Simulation summary

Within HSE06 hybrid DFT, rhombohedral ordered Cd0.75Zn0.25Te (space group R3m) is found to have a calculated Eg^dir of 1.545 eV.